Calculated properties

| Formula | System | Functional | new Si-O bond length in the product [Å] | new O-H bond length in the product [Å] |
|---|---|---|---|---|
| geminal-silanol-terminated α-quartz SiO2(0001) (9.7 OH nm⁻²) | etch step (*O)2SiF2 + MeOH(g) → (*O)SiF2(OCH3) + *OH (MeOH breaking the Si-O back bond), supercell cross-section 1.44 nm² | r²SCAN+rVV10 | 1.62 | 0.97 |